transition-state theory on r2SCAN+rVV10 gives a single copper adatom at an A-type step, with its square microfacet, on Au(111) (remark: this method missed its lab check on barriers) a rate per path of hopping along the step's foot (25 °C) of 580 s⁻¹, a rate per path of hopping along the step's foot (100 °C) of 57000 s⁻¹, a rate per path of hopping along the step's foot (250 °C) of 1.1e+07 s⁻¹ and a rate per path of hopping along the step's foot (400 °C) of 1.9e+08 s⁻¹.